Calculated properties

Crystal & Symmetry & System & Method & Remark & Result \\
\hline
C & Fd-3m & Mg on C's site next to N on C's site, charge +1, spin 1, about C3v symmetry, nucleus: C with 4 C at 1.48 to 1.55 Å, 1.48 Å from the atom with the most spin, mean of 3 alike & PBEsol on HSE06 geometries & - & isotropic HFCC for ¹³C -5.27 MHz; anisotropic ¹³C HFC A_aniso (A∥ = A_iso + 2A_aniso) 1.09 MHz; spin-up minus spin-down electron count in the atom's Voronoi cell 0.010 electrons \\
amorphous In-Ga-Zn oxide (In:Ga:Zn = 1:3:6) & - & O atom (bonded to 1 Ga and 2 Zn; to 1 Ga and 3 Zn without the defect; 3.13 Å from the defect) at interstitial H (charge +1; as a hydroxyl; nearest metals Zn at 2.3 Å, Zn at 2.4 Å, Zn at 2.5 Å, Zn at 2.6 Å and In at 2.8 Å) & r²SCAN & not checked against measurements; a learned potential made the glass; includes a lasting rearrangement of the glass; without the cell's charged background, about 0.2 eV higher per unit of positive charge; with the core hole its sign may differ & O 1s binding energy shift in the initial-state approximation, relative to the O mean in the pristine film -0.46 eV; O 1s binding energy shift without final-state effects, relative to the same atom in the absence of the defect -0.91 eV \\
tetragonal SrTiO3 & I4/mcm & Pt on Ti's site, net spin 1 μB at charge +1 and 0 μB at charge 0 & HSE & depends on the cell's size; may include a distortion of the host itself & generalized coordinate change ΔQ, charge states +1/0 1.41 amu^½ Å; largest single-atom relaxation between charge states +1 and 0 0.06 Å \\
HfO2/SiO2 on Si0.75Ge0.25(001) strained to Si & - & Si atom (bonded to 1 H at 1.47 Å, 2 Si at 2.31 to 2.33 Å and 1 Ge at 2.39 Å; bonded to the added H; 1.5 Å into the Si0.75Ge0.25 from the Si0.75Ge0.25/SiO2 interface at the channel's upper face) at a Si vacancy with added 4 H (charge 0; 3.0 Å into the Si0.75Ge0.25 from the Si0.75Ge0.25/SiO2 interface at the channel's upper face) in a stack & r2SCAN ΔSCF on HSE06 geometries & atoms' shifts narrowly missed their lab check; one small model of the interface; the alloy is an ordered stand-in; the frozen core made Si's shifts 12% too large in test molecules & Si 2p CLS vs. the same atom with the defect absent -0.01 eV \\
monoclinic HfO2 & P21/c & S on O's site next to Ti on Hf's site, charge +1, spin 1/2, on the O site with 3 Hf at a mean 2.08 Å, about C1 symmetry, nucleus: Hf with 6 O at 2.03 to 2.21 Å and 1 S at 2.87 Å, 2.87 Å from the atom with the most spin & HSE & this charge is never the stable one; the isotropic part lacks core polarization & isotropic hyperfine coupling constant of ¹⁷⁷Hf 10.2 MHz; dipolar ¹⁷⁷Hf hyperfine coupling constant T (A∥ = a_iso + 2T) 3.94 MHz \\
amorphous phase of In-Ga-Zn-O with 5:1:6 cation stoichiometry & - & In atom (bonded to 6 O; 3.90 Å from the defect) at an O vacancy holding one H (charge -1; as H on metal; the missing O was bonded to 1 In and 2 Zn; nearest metals Zn at 1.9 Å, Zn at 2.0 Å, In at 2.4 Å, In at 2.7 Å and Zn at 2.8 Å) & LAK on r2SCAN geometries & such values missed their lab check, which had only other elements; a learned potential made the glass; metals trap two of the electrons, and in HSE06 such forms are almost never as stable as charge +1 & quadrupole coupling constant C_Q of ¹¹⁵In 64 MHz \\
heavily Nb-doped In2O3 (Ia-3) with 3.12% substitution on the In sublattice (9.5×10²⁰ cm⁻³) & - & r2SCAN cell dimensions of the dopant-free crystal, periodic neutral dopants on 6-coordinate sites with O ligands, local point group 2, spin-orbit effects excluded & HSE06 on r2SCAN geometries & this method missed its lab check; another form is close in energy, and other methods may prefer it & optical bandgap increase with E_F raised rigidly in the undoped host bands to give the same electron count 1.735 eV; optical mass for the same number of electrons added to the frozen bands of the undoped host 0.440 m₀; unscreened plasma energy of the undoped host in the rigid-band approximation at the same electron concentration 2.45 eV \\
anatase TiO2/SnO2 (100) superlattice & - & alternating layers 2 and 2 cation planes thick, mechanically free & GGA-PBEsol & not checked against measurements & energy relative to 0.5 anatase TiO2 + 0.5 rutile SnO2 182.7 meV per formula unit \\
zero-bias MIM junction of FE ZrO2(001) (Pca2_1) with Mo(110) on both sides & - & 8 cation planes thick, bcc Mo strained to fit the film, abrupt single-domain model, polarization counted from cubic fluorite, with 1/2 O removed and 1/2 F added for each outermost cation at its top interface, polarized away from the top interface, planes counted from the interface that the polarization points away from & r2SCAN+rVV10 & not checked against measurements & mean Bader charge per cation in cation plane 7 2.67 e; mean Bader charge per cation in cation plane 8 2.27 e \\
dissociation of adsorbed SiHCl3 into adsorbed SiHCl2 and adsorbed Cl on the Si-terminated (111) surface of CoSi2 precovered with 9.0 Cl per nm² & - & supercell area of 1.12 nm² & optB88-vdW//rev-vdW-DF2 & the same calculation in rev-vdW-DF2 missed its lab check on clean surfaces' barriers; the surface itself rearranges; the layer rearranges into a higher form than its reference, and a lower one may exist; the barrier may be too high, as the path starts above the reactants' lowest state; the saddle has no imaginary mode on a rigid slab; may include a further rebuilding of the surface; the saddle is mainly another motion than the bond's breaking & E_TS − E(separately adsorbed products) 2.04 eV \\
gaseous SbCl2(NEt2) & - & name: dichloro(diethylamido)antimony & G0W0@ωB97X-D3(BJ)//ωB97X-D3(BJ) & not checked against measurements & negative of the energy of occupied level 20 relative to vacuum, counted from the highest, degenerate levels grouped 24.3 eV; negative of the energy of occupied level 21 relative to vacuum, counted from the highest, degenerate levels grouped 24.6 eV; negative of the energy of occupied level 22 relative to vacuum, counted from the highest, degenerate levels grouped 25.0 eV; negative of the energy of occupied level 23 relative to vacuum, counted from the highest, degenerate levels grouped 28.0 eV \\
α-cristobalite SiO2(101) with 4.9 single silanols per nm² & - & C atom (in C8H21HfN2; bonded to 2 H, N and C; C-N 1.46 Å, C-C 1.53 Å; one of 3 alike) of the adsorbed product of the step O-Hf(NEt2)3* → O-HfH(NEt2)2* + EtN=CHMe (earlier: Hf(NEt2)4 binds at O-H and loses NEt2 as HNEt2), coverage 0.61 per nm² & HSE06 ΔSCF on r2SCAN+rVV10 geometries & not checked against measurements; the product may have lower forms & core-level C 1s binding-energy shift (relative to C bonded to 2 H, N and C in gaseous Hf(NEt2)4, a mean over 8 such atoms) -0.12 eV \\
a-InGaZnO4 (cooling rate 3 K/ps) & - & O atom (neighbours Ga at 1.85 Å (which has 4 O), Ga at 2.04 Å (5 O), Ga at 2.19 Å (5 O), In at 2.19 Å (7 O)), quenched structure 7, no defects, broadening of 1 eV, energy axis shifted so the ZnO peak matches experiment & r2SCAN with a full core hole & such values missed their lab check; a learned potential made the glass & E_onset (O K-edge, σ = 0.25 Mb) 532.44 eV; center of gravity of the O K-edge absorption from 528 to 548 eV 538.96 eV; O K-edge XANES peak energy (peak 1 of 3) 534.5 eV; O K-edge absorption peak energy (2nd of 3 peaks) 541.0 eV; energy position of peak 3 of 3 in the O K-edge absorption spectrum 547.0 eV \\
Al2O3 on In3GaZn2O8 (both amorphous) & - & O atom (bonded to 3 Al at 1.77 to 1.94 Å; 2.4 Å from the defect's centre; 4.5 Å into the amorphous Al2O3 from the interface) at an O vacancy (charge +2; 3.3 Å into the amorphous Al2O3 from the interface) in a stack & r2SCAN ΔSCF on HSE06 geometries & atoms' shifts narrowly missed their lab check; one small model of the interface; includes a wider rearrangement of the stack & O 1s CLS vs. the same atom with the defect absent 1.19 eV \\
Mo3Al & Pm-3n, #223 & vacancy-assisted gold migration, on the Mo sublattice, in a pair with one Mo vacancy & optB86b-vdW on r2SCAN geometries & not checked against measurements; an upper bound; activation energies built on it missed their lab check & migration energy along [010] 3.53 eV; upper bound on the migration barrier for three-dimensional diffusion 4.00 eV; energy of the highest solute–vacancy exchange transition state above the lowest-energy solute–vacancy pair 2.42 eV \\
wurtzite ZnS alloyed with Cd at 41.7% of the cation sites & - & no applied stress, one quasirandom Zn28Cd20S48 supercell, single-domain homogeneous reversal by way of the h-BN-type structure & r²SCAN & not checked against measurements & activation barrier for ferroelectric switching 278.0 meV per formula unit; energy offset of the reversed-polarization state from the starting state, without dopant migration -0.3 meV per formula unit; P_s = ΔP/2 along the c axis 58.7 μC/cm2 \\
θ-aluminum(III) oxide & - & nitrogen–hydrogen defect pair (N(O)–H(i)), charge +1, spin 1/2, on the O site with 3 Al at a mean 1.79 Å, about C1 symmetry, nucleus: Al with 3 O at 1.72 to 1.85 Å and 1 N at 1.82 Å, 1.82 Å from the atom with the most spin & r2SCAN on HSE06 geometries & this charge is never the stable one; the isotropic part lacks core polarization & isotropic component of the aluminum-27 hyperfine interaction -40.1 MHz; ²⁷Al dipolar hyperfine coupling b (A_∥ = a_iso + 2b) -0.78 MHz \\
germanium impurity at the (11-22)[1-100] symmetric tilt boundary in hexagonal close-packed ruthenium & - & areal solute density 1/0.95 nm⁻² & r²SCAN & not checked against measurements; the host has moments that may be an artifact & solute energy at the most stable free-surface site on either side of the fracture, relative to substitutional solution in bulk Ru (negative = segregates) -2.23 eV \\
tetragonal rutile tin(IV) oxide & - & substitutional cadmium on the tin site, most stable configuration of each charge state & r²SCAN & not checked against measurements & trap level E_t − E_v (0/−) 0.39 eV; pressure coefficient of ε(0/-1) − E_V 19 meV/GPa; d[E_C − ε(0/-1)]/dP 35 meV/GPa \\
gaseous SiI2(OCH3)2 & - & - & ωB97X-D3(BJ) & - & electric dipole moment 0.13 D \\
baddeleyite (zirconium(IV) oxide) & - & substitutional manganese on the zirconium site, charge -1, spin 2, about C1 symmetry, nucleus: O with 1 Mn at 1.93 Å and 2 Zr at 2.06 Å, 1.93 Å from the atom with the most spin & HSE & - & ¹⁷O principal hyperfine coupling constant (smallest in magnitude) -1.47 MHz; oxygen-17 hyperfine interaction tensor eigenvalue with the middle absolute value -3.08 MHz; ¹⁷O A-tensor eigenvalue of largest magnitude 4.22 MHz; core contribution to the ¹⁷O Fermi contact term -1.06 MHz \\
a-InZnO (In:Zn = 1:1) & - & O atom (neighbours Zn at 1.93 Å (which has 4 O), Zn at 1.95 Å (4 O), Zn at 2.17 Å (4 O), In at 2.20 Å (5 O); 2.61 Å from the defect) at an O vacancy (charge +2; the missing O was bonded to 1 In and 3 Zn; nearest metals In at 1.9 Å, Zn at 2.2 Å, Zn at 2.6 Å, Zn at 3.0 Å and Zn at 3.3 Å) & LAK on r2SCAN geometries & such values missed their lab check; a learned potential made the glass; includes a lasting rearrangement of the glass & NQCC C_Q for ¹⁷O -3.36 MHz; quadrupolar asymmetry 0.42 \\
the transition state of the gas-phase ligand exchange Ga(CH3)3 + Si(CH3)3(N(CH3)2) → Ga(N(CH3)2)(CH3)2 + Si(CH3)4 & - & singlet path & ωB97X-D3(BJ) & - & d(Ga–C) of the breaking bond 2.20 Å; Ga-C Mayer bond order (breaking bond) 0.48; d(Si–N) of the breaking bond 2.05 Å; Si-N Mayer bond order (breaking bond) 0.57; bond-forming Ga···N distance 1.97 Å; Mayer bond order of the forming Ga-N bond 0.60 \\
scission of surface-bound CF3C(O)2CHC(CF3)O into surface-bound CHC(CF3)O and CF3C(O)O on Rh(100) & - & - & harmonic transition-state theory on r2SCAN+rVV10//rev-vdW-DF2 & the same calculation in rev-vdW-DF2 missed its lab check on barriers & log10(k_1/s⁻¹), forward step, T = 200 °C 6.8; log10(k_1/s⁻¹), forward step, T = 300 °C 8.0; log10(k_1/s⁻¹), forward step, T = 400 °C 8.9; log10 of the reverse rate constant in s⁻¹ at 300 °C, per site at unit coverages -1.5 \\